Computed values

Compound  Space group  System  Functional  Remark  Result
orthorhombic SnInLu  #74  on the lattice of LuAlSn  revPBE  -  density of states within about 0.2 eV of the Fermi energy 0.431 states/eV per atom
orthorhombic YScMgO4  #39  -  DFT-r2SCAN  -  CBM effective mass 1.15 m0
Cu2InGaO4  P2/m  -  MACE-MPA-0 (machine-learned potential)  -  Hill shear modulus 46.07 GPa; VRH-averaged elastic modulus E 123.5 GPa; νH 0.340; longitudinal acoustic velocity (polycrystalline average) 5.609 km s⁻¹; polycrystalline transverse sound velocity 2.761 km s⁻¹; Debye temperature (elastic) 393.5 K
La2TiRuO6  P4/mmm  -  DFT-HSE06  -  calculated band gap 0.00 eV
monoclinic GaLuO3  #12  -  DFT-r2SCAN  doubtful: it includes the strain energy of another functional's geometry  formation energy -2.86 eV atom⁻¹
rhombohedral ordered Sn0.2Ge0.1Si0.7  #160  -  DFT-PBEsol  -  density of states within about 0.2 eV of the Fermi energy 0.093 states/eV per atom
Ag2CdSiSe4  Fmm2  -  DFT-PBEsol  -  energy difference ΔE with respect to the I-4 ordered configuration 8.708 meV/atom
Ga7AlSb3As5  Cm  -  DFT-PBEsol  -  crystallographic density Dx 5.228 g cm⁻³; avg. NN distance rNN 2.487 Å; unit-cell parameter a 13.70 Å; unit cell dimension b 4.130 Å; cell parameter along the c axis 14.31 Å; β angle of the conventional unit cell 100.0 deg
rutile molybdenum dioxide  -  +2.4% uniaxial strain along [001]  CHGNet 0.3.0 (machine-learned potential)  -  E_strain 3.571 meV/atom; σ (uniaxial, tension positive) 3.353 GPa
trigonal Co7Ir3  #156  at 5 GPa  rev-vdW-DF2  -  magnetization M 1.13 μB per atom
Cs4ZnPAs  R3m  -  DFT-r2SCAN  -  CBM effective mass 0.30 m0
orthorhombic Ga (gallium)  #64  -4.5% biaxial strain in the (001) plane, other dimensions held  DFT-PBEsol  -  lowest zone-center optical phonon frequency (negative if imaginary) 96.33 cm-1
tetragonal ordered Ba0.5Sr0.5Hf0.5Zr0.5O3  #129  +3% shear strain between [001] and [110]  DFT-PBEsol  -  E_strain 3.285 meV/atom; τ 2.465 GPa
cubic ordered Sr0.5Ca0.5TiO3  #225  -  DFT-PBEsol  -  V/N 11.6 Å3/atom
monoclinic Ge9SnSi2  #8  +4.5% uniaxial strain along [010], other dimensions held  DFT-r2SCAN  -  E_strain 19.09 meV/atom; σ (uniaxial, tension positive) 5.852 GPa
cubic AlCuCs2Br6  #225  -  PBE+D4+U  -  CBM effective mass 0.20 m0